Q: What does PET-OMat-S (machine-learned potential) give for Cu2Al3 [P-3m1] (-0.8% biaxial strain in the (0001) plane) (remark: without LO-TO splitting)?
A: The top optical phonon is 345 cm-1.

Q: What does PBEsol give for β-HGaO2 [Pmn21] (remark: doubtful; without LO-TO splitting)?
A: The top optical phonon is 2073 cm-1.

Q: What does rigid-ion Morse (force field) give for Mg3ZnO4 [Cmmm, #65] (remark: without LO-TO splitting)?
A: The top optical phonon is 704 cm-1.

Q: What does PBE give for NiSi2 [Fm-3m] (+1% uniaxial strain along [111]) (remark: without LO-TO splitting)?
A: The top optical phonon is 313 cm-1.